Computed values

Formula  Space group  Case  Functional  Remark  Result
Si dangling bond (backed by two O and one Si) with added Cl near the interface of SiO2 on Si(001) (model 2)  -  a-SiO2 side of interface 1, d = 0.9 Å  HISS  one site in one model; a nearby site is lower; a lower state of another sort isn't counted; the site was built around H, so may be tight; a lower structure may be missing; not checked against measurements  Cl binding energy at fixed charge state q = 0 (free-atom reference, positive = bound) 4.33 eV
orthorhombic antimony sulfide  -  interstitial Ti  r2SCAN+rVV10 with HSE06 band edges  a lower state may be missing; less sure for a partly filled d or f shell; a charge may not be stable; the guest may have taken a host atom's site  (0/2-) defect level above the top of the valence band 1.55 eV; (0/2-) defect level below the bottom of the conduction band 0.28 eV
Si(111), with one H on each top Si atom  -  recoil ejection of H from the surface, kick 25° from the outward normal at a random open azimuth to the H atom, which has 1 H-Si bond to the surface and is outermost, 1.15 nm² cell at 0 K  r2SCAN  Bader's method divides the host's own bonds unreliably  avg. Bader charge (bonded Si neighbors, pre-kick) 0.66 e
GaN:Ca (P6₃mc) with [Ca] = 6.1×10²⁰ cm⁻³ (1.39% of Ga sites)  -  periodically repeated neutral dopants, lattice constants fixed at the undoped r2SCAN values, no SOC  LAK on r2SCAN geometries  not checked against measurements; its carriers are neither clearly free nor bound; the valence band edge is ill-defined  doping-induced shift of the lowest level of the split valence band edge (minority spin) -0.084 eV; lowest Ev sublevel spectral weight (minority spin) 33 %; shift due to doping of the second-lowest minority-spin level arising from the splitting of the valence band maximum (VBM) 0.074 eV; minority-spin spectral weight of the second-lowest level of the split valence band edge 64 %
Ti on Si sites at the (211) twin boundary in C11b MoSi2  -  areal solute density 1/0.85 nm⁻²  r2SCAN  not checked against measurements  solute-induced change in the work of separation per solute atom in the Rice-Wang model, solute staying where cleavage leaves it (negative = embrittling) 1.44 eV; ΔW_sep (solute at its as-cleaved surface site) 0.27 J/m^2; ΔE_seg,surf vs substitutional site in bulk MoSi2, as-cleaved solute position, negative if bound -0.77 eV
wurtzite AlN  P63mc  Hf on Al's site next to Zn on Al's site, charge +1, spin 1/2, about Cs symmetry, nucleus: N with 3 Al at 1.85 to 1.88 Å and 1 Zn at 1.96 Å, 3.31 Å from the atom with the most spin, mean of 2 alike  HSE06  -  ¹⁴N isotropic hyperfine coupling constant 2.38 MHz; dipolar hyperfine coupling T of ¹⁴N (A∥ = A_iso + 2T) 3.13 MHz; quadrupolar coupling constant CQ for nitrogen-14 1.07 MHz; η_EFG 0.39; Voronoi spin population of the atom 0.057 electrons; s-orbital spin population in the atom's PAW sphere 0.002 electrons
CCCHCHCO(a) → CCHCHCC(a) + O(a) on the Ir(100) facet  -  -  harmonic transition-state theory on rev-vdW-DF2  this method missed its lab check on barriers  log10 kf(200 °C) in s⁻¹ 4.2; log10 kf(300 °C) in s⁻¹ 5.6; log10 kf(400 °C) in s⁻¹ 6.6; base-10 logarithm of the per-site reverse rate constant in s⁻¹ at 300 °C and unit coverages 8.0
zinc-blende CdTe  F-43m  interstitial B, in the lowest form on its migration path  PBEsol  not checked against measurements  relaxation volume at charge +3, Fermi level at the top of the valence band 60.7 Å³; ΔV_rel (q = +3, EF = EC) 94.6 Å³
TiN/Al0.67Sc0.33N/TiN stack in short circuit ((0001)-oriented wurtzite film, Ti-terminated (111) electrodes)  -  8 cation planes thick, ordered alloy with zigzag chains of the rarer cation, rock-salt TiN strained to fit the film, single domain, with 1/3 F added for each outermost cation at its top interface, polarized away from the top interface  r2SCAN+rVV10  not checked against measurements; the electrode is strained by up to 5.6%; an interface reacted; a band edge is near the Fermi level in r2SCAN+rVV10, so carriers may spill into the film  through-thickness electric field in the film (positive along P, negative against it) 8.6 MV/cm
a 4-atom Mn cluster on bare ZrN(100)  -  lowest flat-lying form  r2SCAN+rVV10  -  d_min(Mn-Mn) in the cluster 2.82 Å; d_min(N_surf) 2.10 Å; total Bader charge of the cluster -0.03 e; net spin magnetization of the cluster by Hirshfeld partitioning 0.0 μ_B; cluster–substrate binding energy excluding the relaxation of the detached cluster (positive = bound) 8.04 eV
ruthenocene (RuCp2) on the adsorbate-free Co(0001) surface  -  not dissociated, surface concentration 1.19E14 cm-2  vdW-DF2  the same calculation in r2SCAN+rVV10 missed its lab check; partly dissociated, with a bond stretched by over 18%; at best metastable, as a reacted form is lower in r2SCAN+rVV10  adsorption energy (negative if bound) 0.09 eV
ZrO2(-111) (monoclinic, clean surface)  -  surface O atom (bonded to 3 Zr, and to Zr of the adsorbate; 0.4 Å below the adsorbate-free surface's top heavy atom) beside intact adsorbed Zr(NEtMe)4, 0.75 nm⁻² coverage  r2SCAN ΔSCF on r2SCAN+rVV10 geometries  its lab check passed, but had no case like this  EB(O 1s) (adsorbate-free surface E_vac = 0, calibrated to one experimental line) 534.92 eV; O 1s binding energy shift relative to the substrate peak -0.23 eV; initial-state term of ΔEB(O 1s) relative to the substrate line -0.13 eV; O 1s core-level shift from the substrate line (final-state part only) -0.10 eV
Mg diffusion along the coincidence interface of Cu(111) with N-terminated WC-type TaN(0001)  -  matched at 4:3 surface cells, rotated by 30°, TaN strained by -0.6% and -0.6%  PBEsol  the same calculation in r2SCAN missed its lab check; an idealized interface  segregation energy referenced to the solute's lowest-energy site in bulk Cu (negative values favor segregation) -1.09 eV
GaN (P63mc) with P on 2.78% of the N sites (1.2×10²¹ cm⁻³)  -  periodic array of neutral dopants, at the undoped r2SCAN lattice, no spin-orbit coupling  TASK on r2SCAN geometries  the same calculation in HSE06 missed its lab check  calculated ΔEg on doping (host-like band edges) -0.256 eV
arsenic vacancy near the Al2O3/In0.5Ga0.5As(110) interface  -  0.6 Å into the In0.5Ga0.5As from interface 1, the upper (110) face of In0.5Ga0.5As against Al2O3, at a site bonded to 1 Al + 2 Ga + 1 In  HSE06  one site in one model; one charge is only metastable; this method missed its lab check  thermodynamic charge transition level ε(+1/0) referenced to the In0.5Ga0.5As valence band maximum 0.53 eV; EC − Et (+1/0, In0.5Ga0.5As) -0.01 eV; ε(+1/0) − E_VBM, a-Al2O3 4.64 eV; (+1/0) charge transition level below the CBM of amorphous Al2O3 0.80 eV
the aqueous conversion of [Hf(C3H4O3)(H2O)6]²⁺ (dodecahedral, singlet, ligand bound by 1 alcohol O and 1 carboxyl O) to [Hf(C3H5O3)(OH)(H2O)4]²⁺ (pentagonal bipyramidal, singlet, ligand bound by 1 alcohol OH and 1 carboxyl O, protonated at coordinated alcohol O)  -  balanced by liquid water; ligand, in any protonation state: L-lactate  r2SCAN-D4/SMD//B3LYP-D4 with no outer waters  not checked against measurements  Gibbs energy change under standard-state conditions at 25 °C -1.4 kJ mol⁻¹
cubic OsAl  Pm-3m  Ga substituting for Os  r2SCAN  -  Bader charge on Ga -0.42 e; μ(Ga) 0 μ_B; V_rel 2.8 Å³; shortest gallium-aluminum distance 2.70 Å; shortest gallium-osmium distance 2.96 Å
amorphous In-Ga oxide (In:Ga = 3:1)  -  O atom (bonded to 4 In; 3.87 Å from the defect) at interstitial H (charge -1; as H on metal; nearest metals In at 2.0 Å, In at 2.1 Å, In at 2.1 Å, In at 2.4 Å and In at 4.0 Å)  r2SCAN  such values missed their lab check; a learned potential made the glass; usually not the lowest form at this charge  electric quadrupole coupling constant C_Q of the O-17 nucleus 1.54 MHz; quadrupolar asymmetry 0.30
hexagonal tantalum mononitride  P-6m2  Rh diffusion by exchange with a vacancy, substitutional on the Ta site, paired with V_Ta  optB86b-vdW on r2SCAN geometries  the same calculation in r2SCAN missed its lab check  activation energy of diffusion at a fixed vacancy concentration 2.74 eV
amorphous indium zinc oxide with an atomic In:Zn ratio of 2:1  -  O atom (bonded to 3 In; 2.83 Å from the defect) at an O vacancy holding two H (charge +2; as one H on metal and a hydroxyl; the missing O was bonded to 3 In and 1 Zn; nearest metals In at 2.1 Å, In at 2.1 Å, In at 2.6 Å, Zn at 2.9 Å and In at 3.2 Å)  HSE06 on r2SCAN geometries  such values missed their lab check; a learned potential made the glass  electric quadrupole coupling constant C_Q of the O-17 nucleus 5.64 MHz
F2 adsorbed on bare GaAs(110)  -  coverage 0.74 per nm², reacted: split into F (on As) and F (on Ga), 1 F-F bond opened  rev-vdW-DF2//r2SCAN+rVV10  the same calculation in r2SCAN+rVV10 missed its lab check  adsorption energy with surface reaction, referenced to the gas-phase molecule (exothermic negative) -5.94 eV
amorphous InGaZnO4 slab bearing 6.9 OH per square nanometer of surface  -  band of the symmetric Si-Cl stretch of Cl bonded to Si (the 2nd highest in wavenumber of 3 such; one mode per cell) at the reacting site before the step O-Si(SiCl3)Cl2* + H2O → O-Si(SiCl3)Cl(OH)* + HCl (earlier: Si2Cl6 binds at O-H and loses Cl as HCl; SiCl3 = trichlorosilyl), cell covering 1.2 square nanometres  rev-vdW-DF2  not checked against measurements; one small patch, and a learned potential made the glass  absolute IR intensity A per cell (E-field perpendicular to the surface) 19 km/mol
SiO2(101) (α-cristobalite, 4.9 single silanols/nm²)  -  reaction O-SiH3* + H2Se → O-SiH2(SeH)* + H2 (co-reactant's ligand exchange; following O-H* + SiH3(NiPr2) → O-SiH3* + HNiPr2; the grafted Si is bonded to one O of the surface), calculated in a cell of 1.63 square nanometers  transition-state theory on r2SCAN+rVV10  this method missed its lab check on barriers  log10 of the rate constant (s⁻¹) for reaction from the adsorbed state at 300 °C -3.5; log10 of the rate constant (s⁻¹) for reaction from the adsorbed state at 400 °C -1.4
the reaction Al(hfac)Cl2* → AlCl2* + hfac* on Al/Cu-terminated η2-CuAl(001) (axes b < c < a)  -  hfac: hexafluoroacetylacetonate  RPBE//rev-vdW-DF2  this method puts whole depositions too far uphill  ΔrE for separately adsorbed species 0.53 eV
cubic MgZn3Se4  P-43m  interstitial Ti, ordered alloy  DD-RSH-CAM  -  shortest Ti–Se bond length, q = +3 2.46 Å; shortest Ti–Se bond length, q = +2 2.73 Å; shortest Ti–Zn bond length, q = +1 2.70 Å
cubic tungsten  Im-3m  randomly placed Ar atoms on W sites, defect-to-lattice-site ratio 3.0:100  PBEsol  -  ρ_calc 19.1 g/cm3; volumetric strain with respect to the ideal crystal with an equal number of sites (error bar of at least 0.5 percentage points) 0.4 %
La_Ti in a-TiB2  -  mean value over the sites sampled  r2SCAN  a learned potential made the glass  Bader charge of La 1.19 e; La Bader volume 18.0 Å³; magnetic moment per La atom 0 μ_B; dNN of La 2.54 Å
cubic yttria  Ia-3  Ca substituting for Y complexed with interstitial H, charge -1, spin 1/2, on the Y site with 6 O at a mean 2.28 Å, about C1 symmetry, nucleus: O with 4 Y at 2.25 to 2.32 Å, 2.76 Å from the atom with the most spin  r2SCAN on HSE06 geometries  this charge is never the stable one  electric quadrupole interaction constant eQV_zz/h of O-17 -0.81 MHz; Voronoi spin population of the atom 0.025 electrons
a-InGaZnO (In:Ga:Zn = 2:1:2)  -  O atom (bonded to 1 In and 2 Ga; 2.73 Å from the defect) at an O vacancy (charge +2; the missing O was bonded to 2 In, 1 Ga and 1 Zn; nearest metals Zn at 2.0 Å, Ga at 2.5 Å, In at 2.6 Å, In at 2.7 Å and Ga at 2.8 Å)  LAK on r2SCAN geometries  such values missed their lab check; a learned potential made the glass  electric quadrupole coupling constant C_Q of the O-17 nucleus 5.02 MHz
gas-phase dissociative ionization e⁻ + NbF4(OiPr) → NbF3(OiPr)⁺ + F + 2 e⁻  -  -  B2GP-PLYP-D3(BJ)//ωB97X-D3(BJ)  not checked against measurements  thermodynamic threshold energy at 0 K 12.16 eV
the reaction cyclo[CH2CH2CH2CH2CH2CH]* → cyclo[CH2CH2CH2CH2CHCH]* + H* on Si/Ti-terminated C54-TiSi2(131) (axes a < b < c)  -  -  harmonic transition-state theory on optB88-vdW//rev-vdW-DF2  the same calculation in rev-vdW-DF2 missed its lab check on barriers  log10 kf(200 °C) in s⁻¹ 6.8; log10 kf(300 °C) in s⁻¹ 8.0; log10 kf(400 °C) in s⁻¹ 8.9; base-10 logarithm of the per-site reverse rate constant in s⁻¹ at 300 °C and unit coverages 10.4
amorphous In-Zn oxide (In:Zn = 1:5)  -  O atom (bonded to 1 In and 3 Zn; 3.01 Å from the defect) at an O vacancy holding one H (charge +1; as H on metal; the missing O was bonded to 1 In and 3 Zn; nearest metals In at 2.0 Å, Zn at 2.1 Å, Zn at 2.3 Å, Zn at 3.1 Å and Zn at 3.2 Å)  r2SCAN  such values missed their lab check; a learned potential made the glass  electric quadrupole coupling constant C_Q of the O-17 nucleus -1.68 MHz; quadrupolar asymmetry 0.79